amorphous ternary oxide containing gallium and zinc in a mole ratio of 2 to 1, O atom (bonded to 2 Ga and 2 Zn; 3.58 Å from the defect) at an O vacancy holding one H (charge +1; as H on metal; the missing O was bonded to 3 Ga; nearest metals Ga at 1.8 Å, Ga at 1.9 Å, Ga at 2.9 Å, Ga at 3.5 Å and Zn at 3.5 Å) / r2SCAN (remark: such values missed their lab check; a learned potential made the glass) / ¹⁷O quadrupole coupling constant (C_Q) -4.42 MHz / η (EFG) 0.67
amorphous ternary oxide containing indium and gallium in a mole ratio of 2 to 1, O atom (bonded to 2 In and 1 Ga; 2.69 Å from the defect) at interstitial H (charge -1; as H on metal; nearest metals Ga at 1.6 Å, In at 2.1 Å, Ga at 3.0 Å, Ga at 3.1 Å and Ga at 3.4 Å) / r2SCAN (remark: such values missed their lab check; a learned potential made the glass; usually not the lowest form at this charge) / ¹⁷O quadrupole coupling constant (C_Q) 4.59 MHz / η (EFG) 0.14
amorphous In-Ga-Zn oxide (In:Ga:Zn = 3:2:1), O atom (bonded to 3 In and 1 Zn at 2.06 to 2.27 Å), defect-free, quenched sample 5 / r2SCAN with semicore states (remark: such values missed their lab check; a learned potential made the glass) / ¹⁷O quadrupole coupling constant (C_Q) 3.08 MHz
amorphous In-Ga oxide (In:Ga = 1:2), O atom (bonded to 1 In and 2 Ga; 3.88 Å from the defect) at interstitial H (charge -1; as a hydroxyl; nearest metals In at 2.5 Å, In at 2.5 Å, In at 2.5 Å, Ga at 2.9 Å and Ga at 3.1 Å) / LAK on r2SCAN geometries (remark: such values missed their lab check; a learned potential made the glass; metals trap two of the electrons, and in HSE06 such forms are almost never as stable as charge +1; includes a lasting rearrangement of the glass) / ¹⁷O quadrupole coupling constant (C_Q) 3.46 MHz
amorphous In-Ga-Zn-O (In:Ga:Zn = 1:2:1), O atom (bonded to 2 In and 2 Ga; 2.99 Å from the defect) at an O vacancy holding two H (charge 0; as two H on metals; the missing O was bonded to 1 In, 1 Ga and 1 Zn; nearest metals Zn at 1.8 Å, Ga at 2.1 Å, In at 2.6 Å, Ga at 3.1 Å and Ga at 3.2 Å) / HSE06 on r2SCAN geometries (remark: such values missed their lab check; a learned potential made the glass) / ¹⁷O quadrupole coupling constant (C_Q) 2.68 MHz
amorphous In-Ga-Zn-O (In:Ga:Zn = 1:3:6), O atom (bonded to 2 Ga and 1 Zn; 2.89 Å from the defect) at an O vacancy holding two H (charge 0; as two H on metals; the missing O was bonded to 2 Ga and 1 Zn; nearest metals Ga at 1.8 Å, Ga at 1.9 Å, Zn at 2.5 Å, Ga at 2.6 Å and Zn at 3.2 Å) / HSE06 on r2SCAN geometries (remark: such values missed their lab check; a learned potential made the glass) / ¹⁷O quadrupole coupling constant (C_Q) 5.32 MHz
amorphous ternary oxide containing gallium and zinc in a mole ratio of 1 to 2, O atom (bonded to 1 Ga and 3 Zn; 3.88 Å from the defect) at interstitial H (charge -1; as H on metal; nearest metals Zn at 1.7 Å, Zn at 1.8 Å, Zn at 1.9 Å, Zn at 2.6 Å and Zn at 3.3 Å) / HSE06 on r2SCAN geometries (remark: such values missed their lab check; a learned potential made the glass; usually not the lowest form at this charge) / ¹⁷O quadrupole coupling constant (C_Q) -2.76 MHz
amorphous ternary oxide containing indium and gallium in a mole ratio of 3 to 1, O atom (bonded to 4 In; 3.23 Å from the defect) at interstitial H (charge -1; as a hydroxyl; nearest metals In at 2.3 Å, In at 2.4 Å, In at 2.7 Å, In at 2.9 Å and In at 2.9 Å) / LAK on r2SCAN geometries (remark: such values missed their lab check; a learned potential made the glass; metals trap two of the electrons, and in HSE06 such forms are almost never as stable as charge +1) / ¹⁷O quadrupole coupling constant (C_Q) -1.85 MHz
amorphous In-Ga-Zn-O (In:Ga:Zn = 2:1:3), O atom (bonded to 2 In and 1 Ga at 1.89 to 2.13 Å), sample 4, generated by quenching, no defect introduced / r2SCAN with semicore states (remark: such values missed their lab check; a learned potential made the glass) / ¹⁷O quadrupole coupling constant (C_Q) -1.22 MHz
amorphous ternary oxide containing indium and zinc in a mole ratio of 1 to 3, O atom (bonded to 2 In and 2 Zn; 3.65 Å from the defect) at an O vacancy with one H 3.4 Å away (charge -1; as H on metal; the missing O was bonded to 4 Zn; the metals nearest to the vacant site are In at 1.8 Å, Zn at 1.9 Å, Zn at 1.9 Å, Zn at 2.7 Å and Zn at 3.1 Å) / LAK on r2SCAN geometries (remark: such values missed their lab check; a learned potential made the glass; it may ionize in a larger cell; metals trap two of the electrons, and in HSE06 such forms are almost never as stable as charge +1; the sign means little, as η is near 1) / ¹⁷O quadrupole coupling constant (C_Q) 1.53 MHz
amorphous ternary oxide containing indium and gallium in a mole ratio of 1 to 1, O atom (bonded to 2 In and 2 Ga; 2.65 Å from the defect) at an O vacancy (charge 0; the missing O was bonded to 3 In and 1 Ga; nearest metals Ga at 1.5 Å, In at 2.0 Å, In at 2.4 Å, In at 2.5 Å and Ga at 3.5 Å) / LAK on r2SCAN geometries (remark: such values missed their lab check; a learned potential made the glass) / ¹⁷O quadrupole coupling constant (C_Q) 4.09 MHz
amorphous In-Ga-Zn-O (In:Ga:Zn = 1:4:1), O atom (bonded to 1 In and 2 Ga; 3.32 Å from the defect) at interstitial H (charge -1; as a hydroxyl; nearest metals Ga at 2.2 Å, Ga at 2.7 Å, Ga at 2.7 Å, Ga at 2.8 Å and In at 3.0 Å) / LAK on r2SCAN geometries (remark: such values missed their lab check; a learned potential made the glass; metals trap two of the electrons, and in HSE06 such forms are almost never as stable as charge +1; includes a lasting rearrangement of the glass) / ¹⁷O quadrupole coupling constant (C_Q) 4.62 MHz
amorphous In-Ga-Zn-O (In:Ga:Zn = 3:1:1), O atom (bonded to 3 In and 1 Zn; to 3 In without the defect; 3.66 Å from the defect) at interstitial H (charge -1; as H on metal; nearest metals In at 1.9 Å, In at 2.0 Å, Zn at 2.7 Å, Ga at 2.9 Å and In at 3.4 Å) / r2SCAN (remark: such values missed their lab check; a learned potential made the glass; usually not the lowest form at this charge; the sign means little, as η is near 1) / ¹⁷O quadrupole coupling constant (C_Q) -4.08 MHz / η (EFG) 0.96
amorphous ternary oxide containing indium and gallium in a mole ratio of 1 to 5, O atom (bonded to 1 In and 2 Ga; 3.28 Å from the defect) at an O vacancy (charge 0; the missing O was bonded to 3 Ga; nearest metals Ga at 1.7 Å, Ga at 2.2 Å, Ga at 2.2 Å, Ga at 3.4 Å and Ga at 3.5 Å) / LAK on r2SCAN geometries (remark: such values missed their lab check; a learned potential made the glass; includes a lasting rearrangement of the glass) / ¹⁷O quadrupole coupling constant (C_Q) 4.38 MHz
non-crystalline Ga2O3, O atom (bonded to 3 Ga; 3.10 Å from the defect) at an O vacancy (charge +2; the missing O was bonded to 3 Ga; nearest metals Ga at 2.2 Å, Ga at 2.5 Å, Ga at 2.5 Å, Ga at 3.0 Å and Ga at 3.6 Å) / r2SCAN (remark: such values missed their lab check; a learned potential made the glass) / ¹⁷O quadrupole coupling constant (C_Q) 4.58 MHz / η (EFG) 0.26
amorphous ternary oxide containing gallium and zinc in a mole ratio of 5 to 1, O atom (of a hydroxyl; neighbours Ga at 1.90 Å (which has 3 O), Ga at 1.97 Å (5 O); H at 0.968 Å; 0.97 Å from the defect) at interstitial H (charge -1; as a hydroxyl; nearest metals Ga at 2.4 Å, Ga at 2.5 Å, Zn at 2.8 Å, Ga at 2.9 Å and Ga at 3.0 Å) / HSE06 on r2SCAN geometries (remark: such values missed their lab check; a learned potential made the glass; metals trap two of the electrons; includes a lasting rearrangement of the glass) / ¹⁷O quadrupole coupling constant (C_Q) -6.57 MHz / η (EFG) 0.79